## the reaction SiCl2OCH(CH2N(CH3)2)(CH3)* → SiClOCH(CH2N(CH3)2)(CH3)* + Cl* on Si-terminated NiSi2(111)
optB88-vdW//rev-vdW-DF2 results
remark: the same calculation in rev-vdW-DF2 missed its lab check
activation energy (E<sub>a</sub>) relative to the adsorbed reactant state: 0.89 eV